DFT results

1. intermediate of the gas-phase ligand exchange Ru(dmpd)2 + AlCl3 → Ru(dmpd)Cl + Al(dmpd)Cl2, singlet, with both the old and the new bonds; dmpd: 2,4-dimethylpentadienyl: ωB97X-D3(BJ) interatomic distance R(Ru-C) for the bond cleaved during the reaction 2.16 Å, ruthenium-carbon bond order from Mayer analysis for the bond that the reaction breaks 1.76, interatomic distance R(Al-Cl) for the bond cleaved during the reaction 2.21 Å, aluminum-chlorine bond order from Mayer analysis for the bond that the reaction breaks 0.77, d(Ru–Cl) for the bond formed by the reaction 2.45 Å, Mayer bond order of the Ru–Cl bond formed in the reaction 0.55
2. transition state of the gas-phase protolysis Ru(MeCp)2 + HCl → Ru(MeCp)Cl + MeCpH, singlet path; MeCpH: 1-methylcyclopentadiene: ωB97X-D3(BJ) d(Ru–C) of the breaking bond 2.17 Å, Mayer bond order of the breaking Ru–C bond 2.06, d(H–Cl) of the breaking bond 2.13 Å, Mayer bond order of the breaking H–Cl bond 0.16, bond-forming Ru···Cl distance 3.30 Å, Mayer bond index for the forming Ru-Cl bond 0.19
3. transition state of the gas-phase reaction Ru(C2H5)Cp(CO)2 + C6H5OH → Ru(OC6H5)Cp(CO)2 + C2H6, singlet path, step 2 of 2; second reactant: a molecular model of a phenolic hydroxyl; surface modeled: an oxidised carbon mask, or a resist: ωB97X-D3(BJ) interatomic distance R(Ru-C) for the bond cleaved during the reaction 3.51 Å, ruthenium-carbon bond order from Mayer analysis for the bond that the reaction breaks 0.04, interatomic distance R(H-O) for the bond cleaved during the reaction 2.73 Å, hydrogen-oxygen bond order from Mayer analysis for the bond that the reaction breaks 0.00, d(Ru–O) for the bond formed by the reaction 2.54 Å, Mayer bond order of the Ru–O bond formed in the reaction 0.04
4. gas-phase ligand exchange Ru(CH2CHCH2)2(cod) + SiH3N(CH3)2 → Ru(CH2CHCH2)(N(CH3)2)(cod) + SiH3CH2CHCH2, cod: 1,5-cyclooctadiene: ωB97X-D3(BJ) first reactant's reacting Ru–C bond length 2.17 Å, Mayer bond order of the reacting Ru-C bond in the first reactant 1.85, Hirshfeld stockholder charge of the first reactant's ruthenium atom 0.40 e, separation between the Si and N atoms of the second reactant's reacting bond 1.72 Å, Mayer's bond order for the reacting silicon-nitrogen bond in the second-listed reactant 1.11, q(Si) (Hirshfeld, second reactant) 0.34 e